{"formula": "Ti7PtC5", "sg": "Cm", "case": "far pair", "xc": "HSE03", "N(E) within ~0.4 eV of E_F [states/eV per atom]": 0.413}